LAK on r²SCAN geometries gives an O atom (bonded to 1 In and 3 Zn; 3.71 Å from the defect) at an O vacancy with one H 2.1 Å away (charge -1; as H on metal; the missing O was bonded to 2 In and 2 Zn; the metals nearest to the vacant site are Zn at 1.7 Å, In at 2.0 Å, Zn at 2.3 Å, In at 2.6 Å and Zn at 2.6 Å) in a-In-Zn-O (cation ratio In:Zn = 1:3) (remark: such values missed their lab check; a learned potential made the glass; it may ionize in a larger cell; metals trap two of the electrons, and in HSE06 such forms are almost never as stable as charge +1) a ¹⁷O NMR quadrupolar coupling parameter C_Q of -2.86 MHz.
HSE06 on r²SCAN geometries predicts that an O atom (bonded to 4 In; 3.33 Å from the defect) at interstitial H (charge +1; as a hydroxyl; nearest metals In at 2.5 Å, In at 2.5 Å, In at 2.6 Å, In at 3.1 Å and Ga at 3.3 Å) in amorphous In-Ga-Zn-O (In:Ga:Zn = 3:2:1) (remark: such values missed their lab check; a learned potential made the glass) has a ¹⁷O NMR quadrupolar coupling parameter C_Q of -1.91 MHz.
DFT (r2SCAN) predicts that an O atom (bonded to 1 Ga and 2 Zn; 2.80 Å from the defect) at an O vacancy holding two H (charge 0; as two H on metals; the missing O was bonded to 4 Zn; nearest metals Zn at 1.8 Å, Zn at 2.1 Å, Zn at 2.4 Å, Zn at 2.8 Å and Ga at 3.4 Å) in amorphous In-Ga-Zn-O (In:Ga:Zn = 1:3:6) (remark: such values missed their lab check; a learned potential made the glass) has a ¹⁷O NMR quadrupolar coupling parameter C_Q of 3.39 MHz and an asymmetry parameter η of the electric field gradient tensor of 0.25.
LAK on r²SCAN geometries predicts that an O atom (bonded to 4 Zn; 3.78 Å from the defect) at an O vacancy holding one H (charge +1; as H on metal; the missing O was bonded to 2 Ga and 1 Zn; nearest metals Ga at 1.8 Å, Zn at 2.2 Å, Ga at 2.9 Å, Zn at 3.1 Å and Zn at 3.2 Å) in amorphous In-Ga-Zn oxide (In:Ga:Zn = 1:1:2) (remark: such values missed their lab check; a learned potential made the glass; includes a lasting rearrangement of the glass) has a ¹⁷O NMR quadrupolar coupling parameter C_Q of -2.32 MHz.
HSE06 on r²SCAN geometries predicts that an O atom (bonded to 1 In and 2 Ga; 2.92 Å from the defect) at an O vacancy with one H 2.1 Å away (charge -1; as H on metal; the missing O was bonded to 1 In and 2 Ga; the metals nearest to the vacant site are Ga at 1.4 Å, In at 1.7 Å, Ga at 2.5 Å, Ga at 3.4 Å and Ga at 3.4 Å) in amorphous In-Ga oxide (In:Ga = 1:1) (remark: such values missed their lab check; a learned potential made the glass; the structure isn't a minimum in HSE06; metals trap two of the electrons, and in HSE06 such forms are almost never as stable as charge +1; the sign means little, as η is near 1) has a ¹⁷O NMR quadrupolar coupling parameter C_Q of 3.83 MHz.
DFT (r2SCAN) predicts that an O atom (bonded to 4 In; 3.38 Å from the defect) at an O vacancy holding two H (charge +2; as one H on metal and a hydroxyl; the missing O was bonded to 4 In; nearest metals In at 2.1 Å, In at 2.1 Å, In at 2.4 Å, In at 2.6 Å and In at 3.5 Å) in amorphous In2O3 (remark: such values missed their lab check; a learned potential made the glass) has a ¹⁷O NMR quadrupolar coupling parameter C_Q of -2.40 MHz and an asymmetry parameter η of the electric field gradient tensor of 0.56.
HSE06 on r²SCAN geometries predicts that an O atom (bonded to 2 In, 1 Ga and 1 Zn; 3.83 Å from the defect) at an O vacancy (charge 0; the missing O was bonded to 3 In and 1 Zn; nearest metals In at 1.8 Å, Zn at 2.1 Å, In at 2.3 Å, In at 2.3 Å and Ga at 3.3 Å) in amorphous In-Ga-Zn-O (In:Ga:Zn = 2:1:1) (remark: such values missed their lab check; a learned potential made the glass) has a ¹⁷O NMR quadrupolar coupling parameter C_Q of -2.93 MHz.
HSE06 on r²SCAN geometries predicts that an O atom (bonded to 2 In and 2 Zn; 2.89 Å from the defect) at interstitial H (charge -1; as H on metal; nearest metals Zn at 1.6 Å, Zn at 1.8 Å, Zn at 2.9 Å, In at 2.9 Å and In at 3.1 Å) in a-In-Zn-O (cation ratio In:Zn = 2:1) (remark: such values missed their lab check; a learned potential made the glass; usually not the lowest form at this charge) has a ¹⁷O NMR quadrupolar coupling parameter C_Q of 1.79 MHz.
DFT (r2SCAN) gives an O atom (bonded to 2 In, 1 Ga and 1 Zn; 3.59 Å from the defect) at interstitial H (charge -1; as a hydroxyl; nearest metals Zn at 2.4 Å, Ga at 2.5 Å, In at 2.6 Å, Zn at 2.7 Å and Zn at 2.7 Å) in amorphous In-Ga-Zn-O (In:Ga:Zn = 1:4:1) (remark: such values missed their lab check; a learned potential made the glass; it may ionize in a larger cell; metals trap two of the electrons, and in HSE06 such forms are almost never as stable as charge +1) a ¹⁷O NMR quadrupolar coupling parameter C_Q of 2.68 MHz and an asymmetry parameter η of the electric field gradient tensor of 0.67.
DFT (r2SCAN) gives an O atom (bonded to 3 In and 1 Zn; 3.15 Å from the defect) at interstitial H (charge +1; as a hydroxyl; nearest metals In at 2.7 Å, In at 2.7 Å, In at 2.9 Å, Zn at 3.1 Å and In at 3.1 Å) in amorphous In-Ga-Zn oxide (In:Ga:Zn = 10:1:1) (remark: such values missed their lab check; a learned potential made the glass) a ¹⁷O NMR quadrupolar coupling parameter C_Q of 3.60 MHz and an asymmetry parameter η of the electric field gradient tensor of 0.27.
DFT (r2SCAN) gives an O atom (bonded to 2 Ga and 1 Zn; 3.16 Å from the defect) at an O vacancy (charge 0; the missing O was bonded to 2 Ga and 1 Zn; nearest metals Zn at 1.6 Å, Ga at 1.7 Å, Ga at 2.4 Å, Ga at 3.1 Å and Ga at 3.2 Å) in amorphous Ga-Zn oxide (Ga:Zn = 2:1) (remark: such values missed their lab check; a learned potential made the glass) a ¹⁷O NMR quadrupolar coupling parameter C_Q of 5.11 MHz and an asymmetry parameter η of the electric field gradient tensor of 0.62.
LAK on r²SCAN geometries gives an O atom (bonded to 1 In and 3 Zn at 1.92 to 2.14 Å) in amorphous In-Ga-Zn oxide (In:Ga:Zn = 5:1:6) (defect-free, quenched sample 7) (remark: such values missed their lab check; a learned potential made the glass; the sign means little, as η is near 1) a ¹⁷O NMR quadrupolar coupling parameter C_Q of -1.89 MHz.
HSE06 on r²SCAN geometries predicts that an O atom (bonded to 1 Ga and 2 Zn; to 1 Ga and 3 Zn without the defect; 2.84 Å from the defect) at an O vacancy holding one H (charge +1; as H on metal; the missing O was bonded to 1 Ga and 3 Zn; nearest metals Zn at 1.9 Å, Zn at 1.9 Å, Ga at 2.4 Å, Zn at 3.0 Å and Ga at 3.4 Å) in amorphous In-Ga-Zn-O (In:Ga:Zn = 1:3:2) (remark: such values missed their lab check; a learned potential made the glass) has a ¹⁷O NMR quadrupolar coupling parameter C_Q of 5.50 MHz.
DFT (r2SCAN) predicts that an O atom (bonded to 4 In; 3.44 Å from the defect) at an O vacancy (charge 0; the missing O was bonded to 3 In and 1 Ga; nearest metals In at 1.8 Å, In at 2.0 Å, Ga at 2.1 Å, In at 2.7 Å and Ga at 3.7 Å) in a-In-Ga-O (cation ratio In:Ga = 3:1) (remark: such values missed their lab check; a learned potential made the glass; it may ionize in a larger cell) has a ¹⁷O NMR quadrupolar coupling parameter C_Q of -3.35 MHz and an asymmetry parameter η of the electric field gradient tensor of 0.56.
LAK on r²SCAN geometries gives an O atom (bonded to 2 In and 2 Zn; 3.34 Å from the defect) at an O vacancy (charge +2; the missing O was bonded to 3 In and 1 Zn; nearest metals Zn at 1.8 Å, In at 2.5 Å, In at 2.7 Å, In at 2.7 Å and Zn at 3.0 Å) in amorphous In-Zn oxide (In:Zn = 1:1) (remark: such values missed their lab check; a learned potential made the glass; includes a lasting rearrangement of the glass) a ¹⁷O NMR quadrupolar coupling parameter C_Q of -2.75 MHz.
DFT (r2SCAN) gives an O atom (bonded to 1 In and 2 Ga; 3.26 Å from the defect) at an O vacancy (charge 0; the missing O was bonded to 2 In and 1 Ga; nearest metals Ga at 1.6 Å, In at 1.7 Å, In at 2.7 Å, In at 2.9 Å and Ga at 3.4 Å) in a-In-Ga-O (cation ratio In:Ga = 1:2) (remark: such values missed their lab check; a learned potential made the glass) a ¹⁷O NMR quadrupolar coupling parameter C_Q of 6.17 MHz and an asymmetry parameter η of the electric field gradient tensor of 0.27.